We ran MACE-MPA-0 (machine-learned potential) on a (11$\bar{2}$0)-oriented NiAs-type scandium monotelluride surface (14.1 Å slab) and found that its surface formation energy is 0.7 J/m². When a (010)-oriented tellurium dioxide surface [Fdd2] (7.9 Å slab) is calculated with r2SCAN, the surface formation energy is 0.5 J/m². We ran BEEF-vdW on a (110)-oriented GaCoGe surface [F$\bar{4}$3m] (11.8 Å slab) (remark: doubtful: it includes the strain energy of another functional's geometry) and found that its surface formation energy is 1.1 J/m². We ran HSE12 on a (010)-oriented PdY$_{2}$Ge surface [Amm2] (3.9 Å slab) (remark: doubtful: it includes the strain energy of another functional's geometry) and found that its surface formation energy is 1.3 J/m². When a (100)-oriented SnPd$_{2}$Sc$_{2}$ surface [P4/mbm] (7.5 Å slab) is calculated with MS1 (remark: doubtful: it includes the strain energy of another functional's geometry), the surface formation energy is 1.5 J/m². We ran PBEsol on a (010)-oriented germanium(IV) sulfide surface [Fdd2] (9.4 Å slab) and found that its surface formation energy is 0.3 J/m². We ran r2SCAN on a (100)-oriented MnNb$_{8}$ surface [I4/mmm] (9.7 Å slab) and found that its surface formation energy is 2.4 J/m². We ran PET-OMAD-S (machine-learned potential) on a (11$\bar{2}$0)-oriented wurtzite magnesium sulphide surface (6.0 Å slab) and found that its surface formation energy is 0.6 J/m². We ran TM on a (11$\bar{2}$0)-oriented NbZr$_{2}$HfN$_{4}$ surface [R3m] (6.4 Å slab) (remark: doubtful: it includes the strain energy of another functional's geometry) and found that its surface formation energy is 2.9 J/m². When a (100)-oriented IrRuBaGe$_{2}$ surface [I$\bar{4}$m2] (17.1 Å slab) is calculated with HSE06 (remark: doubtful: it includes the strain energy of another functional's geometry), the surface formation energy is 1.5 J/m². We ran r2SCAN+rVV10 on a (110)-oriented Ni$_{5}$Sc$_{4}$Sr surface [P4/mmm] (9.0 Å slab) and found that its surface formation energy is 1.3 J/m². When a (010)-oriented Zn$_{2}$Fr$_{2}$Te$_{3}$ surface [C2/m] (11.2 Å slab) is calculated with mBEEF (remark: doubtful: it includes the strain energy of another functional's geometry), the surface formation energy is 0.1 J/m². When the (101) surface of VMn5Ga4 [P4/mmm] (11.1 Å film) is calculated with PBEsol (remark: doubtful), the surface formation energy is 2.2 J/m². When a (10$\bar{1}$1)-oriented Zn$_{3}$Ni$_{2}$Pd$_{2}$ surface [R$\bar{3}$m] (7.0 Å slab) is calculated with TM (remark: doubtful: it includes the strain energy of another functional's geometry), the surface formation energy is 2.1 J/m². When the (010) surface of YInSe3 [P21/m] (8.3 Å film) is calculated with r2SCAN, the surface formation energy is 0.5 J/m². When a (0001)-oriented bismuth(III) sulfide surface [R$\bar{3}$c] (12.4 Å slab) is calculated with r2SCAN, the surface formation energy is 0.3 J/m².